Computed values

Within r2SCAN, Au5As [Amm2] is found to have an absorption of a small sphere in water (400 to 700 nm) of 17 μm²/μm³ and an absorption of a small sphere in water (700 to 1350 nm) of 3.0 μm²/μm³.
Within r2SCAN, Hf2Zn2Al [P4/mbm] is found to have an absorption of a small sphere in water (400 to 700 nm) of 15 μm²/μm³ and an absorption of a small sphere in water (700 to 1350 nm) of 4.4 μm²/μm³.
Within r2SCAN+rVV10, SrBi [P4/mmm] is found to have an absorption of a small sphere in water (400 to 700 nm) of 25 μm²/μm³ and an absorption of a small sphere in water (700 to 1350 nm) of 5.3 μm²/μm³.
Ca2LaSi4 [Immm] was studied in r2SCAN, where its absorption of a small sphere in water (400 to 700 nm) equals 14 μm²/μm³ and its absorption of a small sphere in water (700 to 1350 nm) equals 9.1 μm²/μm³.
Within r2SCAN, Sc2MgZn3 [P4/mmm] is found to have an absorption of a small sphere in water (400 to 700 nm) of 18 μm²/μm³ and an absorption of a small sphere in water (700 to 1350 nm) of 4.5 μm²/μm³.
BaNiSb2 [Fmm2] was studied in r2SCAN+rVV10, where its absorption of a small sphere in water (400 to 700 nm) equals 21 μm²/μm³ and its absorption of a small sphere in water (700 to 1350 nm) equals 5.2 μm²/μm³.
Within r2SCAN, HfV4Mn5 [P4/mmm] is found to have an absorption of a small sphere in water (400 to 700 nm) of 11 μm²/μm³ and an absorption of a small sphere in water (700 to 1350 nm) of 6.0 μm²/μm³.
Within r2SCAN, W2Ir9Pd [P4/mmm] is found to have an absorption of a small sphere in water (400 to 700 nm) of 7.2 μm²/μm³ and an absorption of a small sphere in water (700 to 1350 nm) of 2.5 μm²/μm³.
Within r2SCAN, Ba2Pt2Zn [Fdd2] is found to have an absorption of a small sphere in water (400 to 700 nm) of 21 μm²/μm³ and an absorption of a small sphere in water (700 to 1350 nm) of 7.3 μm²/μm³.
Within r2SCAN, SrLaIn2 [P21/m] is found to have an absorption of a small sphere in water (400 to 700 nm) of 23 μm²/μm³ and an absorption of a small sphere in water (700 to 1350 nm) of 6.5 μm²/μm³.
Within r2SCAN, CaIrGaSn [Amm2] is found to have an absorption of a small sphere in water (400 to 700 nm) of 20 μm²/μm³ and an absorption of a small sphere in water (700 to 1350 nm) of 6.3 μm²/μm³.
HfFeIr [Imma] was studied in r2SCAN, where its absorption of a small sphere in water (400 to 700 nm) equals 11 μm²/μm³ and its absorption of a small sphere in water (700 to 1350 nm) equals 3.7 μm²/μm³.
Within r2SCAN, Pu2H3Cl [P-3m1] is found to have an absorption of a small sphere in water (400 to 700 nm) of 19 μm²/μm³ and an absorption of a small sphere in water (700 to 1350 nm) of 6.1 μm²/μm³.
ScV2 [I4/mmm] was studied in r2SCAN, where its absorption of a small sphere in water (400 to 700 nm) equals 10 μm²/μm³ and its absorption of a small sphere in water (700 to 1350 nm) equals 4.8 μm²/μm³.
Ag2Au2In [C2/c] was studied in r2SCAN, where its absorption of a small sphere in water (400 to 700 nm) equals 24 μm²/μm³ and its absorption of a small sphere in water (700 to 1350 nm) equals 1.7 μm²/μm³.
Within r2SCAN, Ta6SnSb [Pm-3] is found to have an absorption of a small sphere in water (400 to 700 nm) of 11 μm²/μm³ and an absorption of a small sphere in water (700 to 1350 nm) of 4.2 μm²/μm³.
Within r2SCAN, HoRuGa3 [Pm-3m] is found to have an absorption of a small sphere in water (400 to 700 nm) of 13 μm²/μm³ and an absorption of a small sphere in water (700 to 1350 nm) of 4.6 μm²/μm³.
Within r2SCAN, Pt3ZnSi5 [C2/c] is found to have an absorption of a small sphere in water (400 to 700 nm) of 22 μm²/μm³ and an absorption of a small sphere in water (700 to 1350 nm) of 7.1 μm²/μm³.
WFeP8 [P-31c] was studied in r2SCAN, where its absorption of a small sphere in water (400 to 700 nm) equals 6.1 μm²/μm³ and its absorption of a small sphere in water (700 to 1350 nm) equals 2.3 μm²/μm³.
ZrRhGa [P-62m] was studied in r2SCAN, where its absorption of a small sphere in water (400 to 700 nm) equals 9.9 μm²/μm³ and its absorption of a small sphere in water (700 to 1350 nm) equals 5.7 μm²/μm³.
LaPd2Al [Pnma] was studied in r2SCAN, where its absorption of a small sphere in water (400 to 700 nm) equals 18 μm²/μm³ and its absorption of a small sphere in water (700 to 1350 nm) equals 5.3 μm²/μm³.
Sr3Pd4Al7 [C2/m] was studied in r2SCAN, where its absorption of a small sphere in water (400 to 700 nm) equals 27 μm²/μm³ and its absorption of a small sphere in water (700 to 1350 nm) equals 6.0 μm²/μm³.
CaAuGaAl [Amm2] was studied in r2SCAN, where its absorption of a small sphere in water (400 to 700 nm) equals 13 μm²/μm³ and its absorption of a small sphere in water (700 to 1350 nm) equals 6.2 μm²/μm³.
Y2CuAg [Fm-3m] was studied in r2SCAN, where its absorption of a small sphere in water (400 to 700 nm) equals 32 μm²/μm³ and its absorption of a small sphere in water (700 to 1350 nm) equals 7.1 μm²/μm³.